First-principles data

With rev-vdW-DF2, we obtain for Hf2SnS2Se4 [P3m1] (at 1 GPa) an average volume per atom of 23.6 Å^3/atom. With r2SCAN, we obtain for Al2 Cu2 Pt1 Ru1 [Fmm2, #42] an a of 4.843 Å, a unit cell dimension b of 9.441 Å, a lattice constant c of 7.316 Å, a density of 9.476 g/cc and an average nearest-neighbor distance of 2.492 Å. With rigid-ion Morse (force field), we obtain for Al2 Ba2 O5 [P4/mmm, #123] a lowest optical phonon frequency at Γ (imaginary shown as negative) of 105.1 1/cm. With SevenNet-l3i5 (machine-learned potential), we obtain for ScLaSe3 [P21/m] a lowest optical phonon frequency at Γ (imaginary shown as negative) of 36.88 1/cm.